bare RuAl(110) surface, C atom (bonded to H, C and 2 Co) of intact adsorbed dicobalt hexacarbonyl tert-butylacetylene, coverage 1.00 per nm²; r²SCAN ΔSCF on r²SCAN+rVV10 geometries (remark: not checked against measurements; at best metastable, as a reacted form is lower); core-level C 1s binding-energy shift (relative to C bonded to H, C and 2 Co in gaseous CCTBA, after adding the adsorbate-free surface's work function) -1.99 eV; initial-state part of the C 1s shift (relative to C bonded to H, C and 2 Co in gaseous CCTBA, after adding the adsorbate-free surface's work function) -0.16 eV; final-state (screening) part of the C 1s shift (relative to C bonded to H, C and 2 Co in gaseous CCTBA, after adding the adsorbate-free surface's work function) -1.83 eV
interstitial H atom in the vicinity of the a-HfO₂/a-In₃GaZn₂O₈ interface, 3.6 Å into the amorphous In3GaZn2O8 from interface 2, bonded to 1 O at charge +1, bonded to 1 Ga + 1 In at charge -1, Fermi level at the VBM of amorphous In3GaZn2O8, against H2 molecules; HISS (remark: one site in one model; not checked against measurements); formation energy (charge +1) -3.34 eV
gaseous dichlorodioxochromium (CrO2Cl2), Cl atom (bonded to Cr; one of 2 alike), isolated molecule; RPBE ΔSCF on r²SCAN+rVV10 geometries; core-level Cl 2p3/2 binding energy (from the vacuum level, calibrated to one measured line) 206.37 eV; core-level Cl 2p3/2 binding-energy shift (relative to Cl bonded to H in gaseous HCl) -1.02 eV
Si dangling bond with mixed Ge/O/Si backbonding near the interface of a HfO₂/SiO₂ stack on Si₀.₇₅Ge₀.₂₅(001) pseudomorphic to Si, 0.6 Å into the Si0.75Ge0.25 from interface 1, the upper (001) face of Si0.75Ge0.25 against SiO2, total charge 0, reaction: Si• + H2S → Si-SH + H; LC-ωPBE (remark: one path at one site in one model; the released atom ends up bonded, not free; an end point may not be fully relaxed; more than one step, with one saddle converged; not checked against measurements); energy of the transition state relative to the neutral dangling bond alone and H2S in the gas 1.49 eV
the gas-phase silylation Sc(MeCp)3 + SiH4 → Sc(MeCp)2(SiH3) + MeCpH, MeCpH: 1-methylcyclopentadiene; transition-state theory with Eckart tunneling on r²SCAN-D4//ωB97X-D3(BJ) (remark: not checked against measurements); log10 of the rate constant in cm³ molecule⁻¹ s⁻¹ (100 °C, high-pressure limit) -24.0; log10 of the rate constant in cm³ molecule⁻¹ s⁻¹ (200 °C, high-pressure limit) -21.8; log10 of the rate constant in cm³ molecule⁻¹ s⁻¹ (300 °C, high-pressure limit) -20.3; log10 of the rate constant in cm³ molecule⁻¹ s⁻¹ (400 °C, high-pressure limit) -19.2
CaPtGe2 (Immm), r2SCAN structure, axes a < b < c; r²SCAN + spin-orbit coupling + Boltzmann transport with a constant mean free path (remark: the same calculation in r2SCAN missed its lab check; a component's sign depends on the scattering that is assumed; so anisotropic that a polycrystal's value can lie far from the mean); ordinary weak-field Hall coefficient at 295 K (negative if electron-like) (field along a) -2.08 ×10⁻¹⁰ m³/C; ordinary weak-field Hall coefficient at 295 K (negative if electron-like) (field along b) 1.79 ×10⁻¹⁰ m³/C; ordinary weak-field Hall coefficient at 295 K (negative if electron-like) (field along c) -0.085 ×10⁻¹⁰ m³/C; ordinary weak-field Hall coefficient at 295 K (negative if electron-like) (averaged over directions) -0.124 ×10⁻¹⁰ m³/C
cubic InAs (indium arsenide) (F4̄3m), in tension along [111], other stresses relaxed; DFT (r2SCAN); volume change (at 15% tensile strain) 10.4 %; volume change (at 16.4% tensile strain) 11.8 %; volume change (at 17.5% tensile strain) 12.8 %; volume change (at 18.8% tensile strain) 14.2 %; volume change (at 20% tensile strain) 15.6 %
otherwise clean Ge(001)-2×1, reaction SiH2* → SiH* + H* (decomposition of an adsorbed fragment; the group's H moves to a surface Ge atom that is two bonds from its site) bridging the two atoms of one dimer (Ge and Ge), 2.56 nm² cell; HSE06-D3(BJ)//r²SCAN+rVV10 (remark: r2SCAN+rVV10 missed its lab check on barriers); activation barrier 1.48 eV; reverse barrier 1.17 eV